With DFT-LDA, we obtain for neutral Te on the Se site (site 2 of 2) in Pt3TeSSe4 (P3, #143) (27-atom cell, from the pure elements) (remark: doubtful: it includes the strain energy of another functional's geometry) a ΔEf of 0.0 eV.
With HSE06 hybrid DFT, we obtain for a neutral Au interstitial in La2AuGe (P4/mmm) (32-atom cell, from the pure elements) (remark: doubtful: it includes the strain energy of another functional's geometry) a ΔEf of 0.6 eV.
Calculations on a neutral native Se interstitial in W2Se3Te (Pmm2, #25) (24-atom cell, from the pure elements) with r²SCAN+rVV10 yield a ΔEf of 2.8 eV.
With r²SCAN+SOC, we obtain for a neutral Si vacancy in LaNi4Si (Cmmm, #65) (36-atom cell, from the pure elements) a ΔEf of 3.2 eV.
With MACE-MPA-0 (machine-learned potential), we obtain for a neutral Li vacancy (4-fold site) in Li2SO4 (Cmcm) (42-atom cell, from the pure elements) a ΔEf of 3.9 eV.
With r2SCAN meta-GGA, we obtain for a neutral Ta vacancy (site 2 of 2) in Ta5Nb3C8 (P4/mmm, #123) (32-atom cell, from the pure elements) (remark: doubtful) a ΔEf of 4.1 eV.
With MS-PBEl, we obtain for a neutral Mg vacancy (next to 12 Mg) in Mg14GaSn (P-6m2) (32-atom cell, from the pure elements) (remark: doubtful: it includes the strain energy of another functional's geometry) a ΔEf of 0.9 eV.
With HSE06 hybrid DFT, we obtain for a neutral Se vacancy in a sheet of Nb3Se2 (45-atom cell, Nb-rich) (remark: doubtful: it includes the strain energy of another functional's geometry) a ΔEf of 0.9 eV.
With DFT (PBEsol), we obtain for a neutral Al vacancy (12-fold site) in CrCoAl5 (P4/mmm, #123) (28-atom cell, from the pure elements) a ΔEf of 1.2 eV.
With DFT-LDA, we obtain for a neutral Pt vacancy (site 2 of 4) in Sc2TiPt9 (P4/mmm, #123) (24-atom cell, from the pure elements) (remark: doubtful: it includes the strain energy of another functional's geometry) a ΔEf of 2.5 eV.
Calculations on a neutral Cu vacancy (next to 8 Cu, 2 Pd and 2 Pt) in PtPdCu6 (P4/mmm, #123) (32-atom cell, from the pure elements) with DFT (PBEsol) yield a ΔEf of 1.5 eV.
With HSE06 hybrid DFT, we obtain for a neutral Sc vacancy (site 2 of 3) in Sc3MoN4 (P2/c, #13) (32-atom cell, from the pure elements) (remark: doubtful: it includes the strain energy of another functional's geometry) a ΔEf of 5.5 eV.